DFT results

According to harmonic transition-state theory on RPBE//rev-vdW-DF2, the reaction cyclo[CCHCHCHCH]* → cyclo[CCCHCHCH]* + H* on Al-terminated γ-TiAl(110) has a decadic logarithm of the forward rate coefficient in s⁻¹ at 200 °C of 12.8, a decadic logarithm of the forward rate coefficient in s⁻¹ at 300 °C of 12.9, a decadic logarithm of the forward rate coefficient in s⁻¹ at 400 °C of 13.0 and a log10 of the reverse rate constant in s⁻¹ at 300 °C, per site at unit coverages of 3.1.

At the harmonic transition-state theory on rev-vdW-DF2 level, BH3(ads) → BH2(ads) + H(ads) on Ru(0001) at a F precoverage of 11.8 nm⁻² (1.02 nm² cell) (remark: this method missed its lab check on clean surfaces' barriers; the barrier may be too high, as the path starts above the reactants' lowest state) shows a decadic logarithm of the forward rate coefficient in s⁻¹ at 200 °C of 2.1, a decadic logarithm of the forward rate coefficient in s⁻¹ at 300 °C of 4.1, a decadic logarithm of the forward rate coefficient in s⁻¹ at 400 °C of 5.6 and a log10 of the reverse rate constant in s⁻¹ at 300 °C, per site at unit coverages of 7.5.

At the harmonic transition-state theory on RPBE//rev-vdW-DF2 level, the reaction Mo(EtCp)* → Mo(cyclo[C(CHCH3)CHCHCHCH])* + H* on Mo(110) shows a decadic logarithm of the forward rate coefficient in s⁻¹ at 200 °C of 10.0, a decadic logarithm of the forward rate coefficient in s⁻¹ at 300 °C of 10.5, a decadic logarithm of the forward rate coefficient in s⁻¹ at 400 °C of 10.8 and a log10 of the reverse rate constant in s⁻¹ at 300 °C, per site at unit coverages of 6.5.

According to harmonic transition-state theory on optB88-vdW//rev-vdW-DF2, dissociation of adsorbed SiHI3 into SiHI2* and I* on Si-terminated C54 TiSi2(111) (remark: the same calculation in rev-vdW-DF2 missed its lab check on barriers) has a decadic logarithm of the forward rate coefficient in s⁻¹ at 200 °C of 9.9, a decadic logarithm of the forward rate coefficient in s⁻¹ at 300 °C of 10.4, a decadic logarithm of the forward rate coefficient in s⁻¹ at 400 °C of 10.7, a log10 of the reverse rate constant in s⁻¹ at 300 °C, per site at unit coverages of 1.0 and a log10 of the fraction of gas-phase collisions with the surface that lead to reaction at 300 °C of -0.8.

According to harmonic transition-state theory on r2SCAN+rVV10//rev-vdW-DF2, the reaction NH3* → NH2* + H* on Ir(111) precovered with 1.9 acac per nm² (1.61 nm² cell, acac: acetylacetonate) (remark: the same calculation in rev-vdW-DF2 missed its lab check on clean surfaces' barriers) has a decadic logarithm of the forward rate coefficient in s⁻¹ at 200 °C of 0.1, a decadic logarithm of the forward rate coefficient in s⁻¹ at 300 °C of 2.5, a decadic logarithm of the forward rate coefficient in s⁻¹ at 400 °C of 4.1 and a log10 of the reverse rate constant in s⁻¹ at 300 °C, per site at unit coverages of 6.7.

According to harmonic transition-state theory on RPBE//rev-vdW-DF2, the reaction CH2CH2I* → CH2CHI* + H* on Ni(111) (remark: the path may rise further; only an estimate, as no saddle converged; a reactant or product has no intact minimum; further bonds break past the saddle) has a decadic logarithm of the forward rate coefficient in s⁻¹ at 200 °C of 12.0, a decadic logarithm of the forward rate coefficient in s⁻¹ at 300 °C of 12.1 and a decadic logarithm of the forward rate coefficient in s⁻¹ at 400 °C of 12.1.

At the harmonic transition-state theory on optB88-vdW//rev-vdW-DF2 level, the loss of one N atom from adsorbed CCHN to the Al/Ni-terminated NiAl(110) surface, leaving CHC* and N* (remark: the same calculation in rev-vdW-DF2 missed its lab check on barriers) shows a decadic logarithm of the forward rate coefficient in s⁻¹ at 200 °C of 0.4, a decadic logarithm of the forward rate coefficient in s⁻¹ at 300 °C of 2.7, a decadic logarithm of the forward rate coefficient in s⁻¹ at 400 °C of 4.4 and a log10 of the reverse rate constant in s⁻¹ at 300 °C, per site at unit coverages of 0.8.

According to harmonic transition-state theory on RPBE//rev-vdW-DF2, the elementary step CH2C(O)CHCHCHC* + O* → CH2C(O)CCHCHC* + OH* on Rh(211) has a log10 k_fwd (s⁻¹ per site, unit coverages) at 200 °C of -0.4, a log10 k_fwd (s⁻¹ per site, unit coverages) at 300 °C of 1.9, a log10 k_fwd (s⁻¹ per site, unit coverages) at 400 °C of 3.5 and a log10 of the reverse rate constant in s⁻¹ at 300 °C, per site at unit coverages of 0.0.

According to harmonic transition-state theory on r2SCAN+rVV10//rev-vdW-DF2, the reaction SiHCl3* → SiCl3* + H* on Si-terminated tetragonal MoSi2(112) precovered with 12.1 O per nm² (1.24 nm² cell) (remark: the same calculation in rev-vdW-DF2 missed its lab check on clean surfaces' barriers; the surface itself rearranges; the layer has a lower arrangement that the search missed; may include a further rebuilding of the surface; only an estimate, as no saddle converged) has a decadic logarithm of the forward rate coefficient in s⁻¹ at 200 °C of 2.5, a decadic logarithm of the forward rate coefficient in s⁻¹ at 300 °C of 4.1 and a decadic logarithm of the forward rate coefficient in s⁻¹ at 400 °C of 5.3.